Computed values

crystal  case  method  remark  quadrupole coupling C_Q of ¹¹⁵In [MHz]  field-gradient asymmetry η
amorphous InGaZnO4  In atom (bonded to 6 O at 2.04 to 2.53 Å), defect-free, quenched sample 8  r²SCAN  such values missed their lab check, which had only other elements; a learned potential made the glass  -240  0.87